Computed values

When La2Pd2Cd (space group P4/mbm, no. 127) is calculated with PET-MAD-S 1.6 (machine-learned potential), the lowest optical phonon frequency at Γ (imaginary shown as negative) is 42.08 cm^-1.

When cadmium germanium nitride (CdGeN2) (space group P3m1, no. 156) ((10-10)-plane biaxial strain: +2%) is calculated with GGA-PBEsol, the DOS at the Fermi level is 0.111 states/eV per atom, the strain energy is 7.778 meV per atom and the mean in-plane stress (negative in compression) is 4.615 GPa.

We ran r²SCAN on a sheet of Bi2SeTe2 and found that its ionization potential is 5.6 eV.

We ran MACE-MPA-0 (machine-learned potential) on NaLi2H3 (space group P-3m1, no. 164) (ε_[11-20] = -2%, uniaxial) and found that its volume is 10 A^3/atom.

We ran PET-OMat-S (machine-learned potential) on NbMoPt6 (space group P-6m2, no. 187) (ε_[0001] = +2%, uniaxial) and found that its volume is 16 A^3/atom.

We ran MACE-MPA-0 (machine-learned potential) on MgSnZn4O6 (space group P3m1, no. 156) and found that its volume is 13 A^3/atom.

When NbMn2Al (space group Fm-3m, no. 225) is calculated with LAK (remark: doubtful), the formation energy from the elements is -0.3 eV atom⁻¹.

We ran GGA-PBEsol on dinickel germanide (Ni2Ge) (space group P63/mmc, no. 194) (pressure: 5 GPa) and found that its volume is 11 A^3/atom.